Computed values

Au7CdAl2(0 1 1) slab [P2_1] | DFT (r2SCAN) (remark: perhaps lowered by a distortion) | γ_surf: 0.81 J m⁻²
Nb3AlC [Cmcm], (001) surface | DFT (r2SCAN) | γ_surf: 2.50 J m⁻²
LiLaBi2(1 0 2) slab [P4/nmm] | DFT (r2SCAN) | γ_surf: 0.63 J m⁻²
Li2PtIn(3 3 1) slab [F-43m] | DFT (r2SCAN) | γ_surf: 0.92 J m⁻²
MgCd2TeSe2(1 0 0) slab [Cmc2_1] | r2SCAN+rVV10 | γ_surf: 0.42 J m⁻²
Bi3AsSe3(10-14) slab [R3m] | DFT (r2SCAN) | γ_surf: 0.42 J m⁻²
CaBe8Cd7Ge16P32(1 0 3) slab [I-4] | DFT (r2SCAN) (remark: may be polar) | γ_surf: 0.81 J m⁻²
Hf5O2 [C2/c], (20-1) surface | DFT (r2SCAN) | γ_surf: 1.98 J m⁻²
PbSb2O6-type strontium metaantimonate(11-22) slab [P-31m] | DFT (r2SCAN) | γ_surf: 1.08 J m⁻²
Ca2Ag12Ga5 [R-3m], (21-31) surface | DFT (r2SCAN) | γ_surf: 0.90 J m⁻²
cubic strontium stannate(2 1 0) slab [Pm-3m] | DFT (r2SCAN) | γ_surf: 1.52 J m⁻²
CaNi4O8(0001) slab [R-3m] | DFT (r2SCAN) | γ_surf: 0.91 J m⁻²
Mg15BeTe8S8(2 0 -3) slab [C2] | DFT (r2SCAN) | γ_surf: 0.47 J m⁻²
ordered Mg1.5Zn0.5Au3(1 0 -1) slab [P2_1/m] | DFT (r2SCAN) | γ_surf: 0.90 J m⁻²
LaMgNi8B2 [P6/mmm], (0001) surface, no spin | DFT (r2SCAN) | γ_surf: 1.98 J m⁻²
Sr4Zr3TiO12 [I4mm], (301) surface | r2SCAN+rVV10 | γ_surf: 1.47 J m⁻²
spinel magnesium orthosilicate(1 1 0) slab | DFT (r2SCAN) | γ_surf: 1.94 J m⁻²
HfW15B16(0 1 0) slab [C2] | DFT (r2SCAN) | γ_surf: 2.66 J m⁻²
wolframite-type magnesium tungstate(0 1 0) slab | r2SCAN+rVV10 | γ_surf: 0.85 J m⁻²
B31 nickel monosilicide(0 1 2) slab, ISPIN = 1 | DFT (r2SCAN) | γ_surf: 1.82 J m⁻²
LaMgAl4 [P6/mmm], (10-13) surface | DFT (r2SCAN) | γ_surf: 1.05 J m⁻²
half-Heusler LiInGe(1 1 0) slab | r2SCAN+rVV10 | γ_surf: 0.83 J m⁻²
Ti2GeO6(0 1 1) slab [Ibam] | r2SCAN+rVV10 | γ_surf: 0.81 J m⁻²
Au3Ga(NO2)4(NO3)16(-1 1 1) slab [P-1] | r2SCAN+rVV10 | γ_surf: 0.26 J m⁻²